First-principles data

compound; space group; system; method; remark; surface energy per unit area [J/m²]
HfPd2Ag; P4/mmm; (110) slab, 9.6 Å film; HSE06 hybrid DFT; doubtful: it includes the strain energy of another functional's geometry; 1.42
Cr3Si4; I4/mmm; (110) slab, 8.5 Å film; DFT (PBEsol); -; 2.06